DFT results

| Compound | Symmetry | System | Functional | Remark | Result |
|---|---|---|---|---|---|
| Ga2ScN3 | P63mc, hexagonal | at the lattice parameters of Ga2AlN3 | PBE | - | softest optical mode frequency at q = 0 (negative if unstable) 36.88 cm-1; average ε∞ 6.133; orientationally averaged refractive index in the long-wavelength limit 2.476; optical birefringence (extraordinary minus ordinary) 0.000 |
| marcasite-type FeSe2 | Pnnm | -1.5% uniaxial strain along [001] | LDA | doubtful | softest optical mode frequency at q = 0 (negative if unstable) 154.1 cm-1 |
| Ga2AlP2Sb | Imm2, orthorhombic | at the lattice parameters of Ga2AlAs2Sb | PBEsol | - | softest optical mode frequency at q = 0 (negative if unstable) 72.37 cm-1 |
| Mg2Bi2O7 | C2/m, monoclinic | - | SevenNet-0 (machine-learned potential) | - | softest optical mode frequency at q = 0 (negative if unstable) -125.2 cm-1 |
| Bi2Te3 | - | sheet, +0.75% biaxial strain in its plane | PBE | - | softest optical mode frequency at q = 0 (negative if unstable) 35.28 cm-1 |
| NaSn3 | Pm-3m, cubic | -1.2% strain applied along the [001] axis | PBEsol | - | softest optical mode frequency at q = 0 (negative if unstable) 52.55 cm-1 |
| TaSi4C5 | P3m1, trigonal | - | GFN1-xTB (tight binding) | - | softest optical mode frequency at q = 0 (negative if unstable) 70.19 cm-1 |
| Al2PAs | R3m, rhombohedral | +0.75% strain applied along the [11-20] axis | SevenNet-l3i5+D3(BJ) (machine-learned potential) | - | softest optical mode frequency at q = 0 (negative if unstable) 85.87 cm-1 |
| half-Heusler ZrPdSn | - | biaxial ε∥ = -1.5%, (111) plane | MACE-MPA-0 (machine-learned potential) | - | softest optical mode frequency at q = 0 (negative if unstable) 170.5 cm-1 |
| tetragonal zirconium(II) hydride | - | - | r²SCAN | - | softest optical mode frequency at q = 0 (negative if unstable) 1005 cm-1 |
| SnSiO4 | Cmmm, orthorhombic | biaxial ε∥ = -0.8%, (100) plane | PBE | - | softest optical mode frequency at q = 0 (negative if unstable) 137.7 cm-1; average ε∞ 4.097 |
| Li2TiMoO6 | R-3, rhombohedral | - | LDA | - | softest optical mode frequency at q = 0 (negative if unstable) -151.8 cm-1; average ε∞ 8.178 |
| Pb3S2Se | P-3m1, trigonal | - | PBE | - | softest optical mode frequency at q = 0 (negative if unstable) 46.37 cm-1 |
| PbAs2O6 | P-31m, trigonal | - | PET-OMat-S (machine-learned potential) | - | softest optical mode frequency at q = 0 (negative if unstable) 78.75 cm-1 |
| Pb4S2SeTe | P2/m, monoclinic | - | PBE | - | softest optical mode frequency at q = 0 (negative if unstable) -27.53 cm-1 |
| InAlSb2 | P-4m2, tetragonal | ε = +2.4% along [001], all other strain components zero | PBE | - | softest optical mode frequency at q = 0 (negative if unstable) 55.13 cm-1 |